Calculated properties

Compound & Symmetry & System & Functional & Remark & Mean distance from C to 2 C neighbours (for the defect's C) [Å] \\
\hline
carbon (C) & Fd-3m & C-Sn pair (C(i)–Sn(C)), charge -1, Cs symmetry & RPBE at r2SCAN's lattice & the defect has a further local mode, which wasn't calculated & 1.351 \\